Calculated properties

Task: estimate the HSE12+SOC result for BaSbSe2F (P21/c) (remark: doubtful: differences from other cells or methods may come from unequal k-meshes, smearings or other settings).
Answer: CBM effective mass 0.38 m0

Q: What does rVV10 give for a sheet of CoCl3 (C2/m) (3 layers)?
A: The CBM effective mass is 3.51 m0.